DFT results

compound; case; method; remark; E_th (thermochemical, 0 K) [eV]
the gas-phase dissociative ionization e⁻ + MgEt2 → MgEt + C2H5⁺ + 2 e⁻; -; r2SCAN-D4//ωB97X-D3(BJ); not checked against measurements; 10.31
gas-phase dissociative ionization e⁻ + SnH3(iPr) → SnH2(iPr) + H⁺ + 2 e⁻; -; r2SCAN-D4//ωB97X-D3(BJ); not checked against measurements; 16.69
gas-phase electron-impact dissociative ionization Nb(NH2)2 + e⁻ → NH2⁺ + Nb(NH2) + 2e⁻; -; r2SCAN-D4//ωB97X-D3(BJ); not checked against measurements; 14.90
gas-phase ion-pair formation e⁻ + MoO2Cl2(OMe2) → MoO2Cl(OMe2)⁺ + Cl⁻ + e⁻; -; B2GP-PLYP-D3(BJ)//ωB97X-D3(BJ); not checked against measurements; 7.12
loss of Br⁻ from SiOBr2 on gas-phase electron attachment to leave neutral SiOBr; -; ωB97M-V//ωB97X-D3(BJ); not checked against measurements; 0.25
e + Si3H8 → H + SiH(SiH3)2+ + 2e (dissociative ionization, gas phase); -; CCSD(T)//ωB97X-D3(BJ); not checked against measurements; 11.05
gas-phase DEA reaction SiFI2 + e⁻ → SiI2⁻ + F; -; B2GP-PLYP-D3(BJ)//ωB97X-D3(BJ); not checked against measurements; 2.96
TiCl⁻ formation through loss of neutral NH2 in DEA to gaseous TiCl(NH2); -; B2GP-PLYP-D3(BJ)//ωB97X-D3(BJ); not checked against measurements; 2.92
e + PdI2 → I + PdI+ + 2e (dissociative ionization, gas phase); -; CCSD(T)//ωB97X-D3(BJ); "not checked against measurements; includes a large, rough spin-orbit shift; a ground state's spin is unsure"; 10.39
loss of Br⁻ from C2F5Br on gas-phase electron attachment to leave neutral C2F5; parent molecule: bromopentafluoroethane; PBE0-D3(BJ)//ωB97X-D3(BJ); not checked against measurements; -0.44
SiI + H⁺ + 2e⁻ channel in the electron ionization of gas-phase SiHI; -; B2GP-PLYP-D3(BJ)//ωB97X-D3(BJ); not checked against measurements; 16.52
the gas-phase dissociative electron attachment e⁻ + BCl2(PH3) → BCl(PH3)⁻ (rearranged) + Cl; -; r2SCAN-D4//ωB97X-D3(BJ); not checked against measurements; 1.31
the gas-phase dissociative electron attachment e⁻ + CuHF → CuF⁻ + H; -; r2SCAN-D4//ωB97X-D3(BJ); not checked against measurements; 0.61
the gas-phase ion-pair formation e⁻ + Hf(MeCp)2Me(OMe) → Hf(MeCp)2Me⁺ + OCH3⁻ + e⁻; -; PBE0-D3(BJ)//ωB97X-D3(BJ); not checked against measurements; 8.45
Te(CF3) + H⁺ + 2e⁻ channel in the electron ionization of gas-phase TeH(CF3); -; ωB97M-V//ωB97X-D3(BJ); not checked against measurements; 16.17
the gas-phase ion-pair formation e⁻ + MeSO3H → CH3SO3⁺ (rearranged) + H⁻ + e⁻; parent molecule: methanesulfonic acid; ωB97M-V//ωB97X-D3(BJ); not checked against measurements; 12.40
gas-phase DEA reaction HfHCl + e⁻ → HfH⁻ + Cl; -; PBE0-D3(BJ)//ωB97X-D3(BJ); not checked against measurements; 4.80
the gas-phase dissociative ionization e⁻ + Ir(CO)(NH3) → Ir(CO) + NH3⁺ + 2 e⁻; -; PBE0-D3(BJ)//ωB97X-D3(BJ); not checked against measurements; 11.81
the gas-phase ion-pair formation e⁻ + ScCl2(NCO) → ScCl2⁺ + NCO⁻ + e⁻; -; r2SCAN-D4//ωB97X-D3(BJ); not checked against measurements; 8.82
gas-phase dissociative electron attachment e⁻ + AlCl3(PMe3) → AlCl3⁻ + PMe3; -; B2GP-PLYP-D3(BJ)//ωB97X-D3(BJ); not checked against measurements; 0.34
ZrFCl2 + F⁺ + 2e⁻ channel in the electron ionization of gas-phase ZrF2Cl2; -; ωB97M-V//ωB97X-D3(BJ); not checked against measurements; 23.97
the gas-phase ion-pair formation e⁻ + GaH3(SMe2) → GaH3⁻ + Me2S⁺ + e⁻; -; r2SCAN-D4//ωB97X-D3(BJ); not checked against measurements; 8.76
gas-phase DEA reaction CdCl2 + e⁻ → CdCl⁻ + Cl; -; B2GP-PLYP-D3(BJ)//ωB97X-D3(BJ); not checked against measurements; 1.45
the gas-phase dissociative electron attachment e⁻ + GeH3(NEt2) → GeH3⁻ + NEt2; -; PBE0-D3(BJ)//ωB97X-D3(BJ); not checked against measurements; 1.23
gas-phase dissociative electron attachment e⁻ + BH(NMe2) → B(NMe2) + H⁻; -; PBE0-D3(BJ)//ωB97X-D3(BJ); not checked against measurements; 2.55
the gas-phase dissociative electron attachment e⁻ + Hnacnac → CH3NHC(CH2)CHC(CH3)NCH3 + H⁻; parent molecule: N,N'-dimethyl-2,4-pentanediimine (enamine); r2SCAN-D4//ωB97X-D3(BJ); not checked against measurements; 2.83
gas-phase dissociative electron attachment e⁻ + InMe(OSiH3) → In(OSiH3) + CH3⁻; -; ωB97M-V//ωB97X-D3(BJ); not checked against measurements; 0.50
gas-phase dissociative ionization e⁻ + Nb(NtBu)H3 → NbH3 + NtBu⁺ (rearranged) + 2 e⁻; -; ωB97M-V//ωB97X-D3(BJ); "not checked against measurements; unsure, as CCSD(T) disagrees; the double hybrid and the other functionals disagree; a structure keeps a stray imaginary mode"; 11.77
dissociative (e,2e) ionization of gas-phase V(NH2) to NH2⁺ and neutral V; -; B2GP-PLYP-D3(BJ)//ωB97X-D3(BJ); "not checked against measurements; a ground state's spin is unsure"; 14.32
NH2 + I⁺ + 2e⁻ channel in the electron ionization of gas-phase NH2I; -; B2GP-PLYP-D3(BJ)//ωB97X-D3(BJ); not checked against measurements; 12.00
dissociative electron ionisation of an isolated TiCl(OH)2 molecule into TiCl(OH)⁺, neutral OH and 2 outgoing electrons; -; CCSD(T)//ωB97X-D3(BJ); not checked against measurements; 12.66
gas-phase ion-pair dissociation e⁻ + AlH2Cl → AlHCl⁺ + H⁻ + e⁻; -; B2GP-PLYP-D3(BJ)//ωB97X-D3(BJ); not checked against measurements; 10.37